DFT results

When an O atom (bonded to 1 In and 2 Ga; 3.35 Å from the defect) at an O vacancy holding two H (charge +2; as one H on metal and a hydroxyl; the missing O was bonded to 2 Ga and 2 Zn; nearest metals Ga at 1.8 Å, Ga at 1.9 Å, Zn at 2.6 Å, Zn at 3.4 Å and Zn at 3.6 Å) in amorphous InGaZnO₄ with a low mass density of 5.24 g cm⁻³ is calculated with LAK on r2SCAN geometries (remark: such values missed their lab check; a learned potential made the glass; includes a lasting rearrangement of the glass), the NQCC C_Q for ¹⁷O is 5.36 MHz.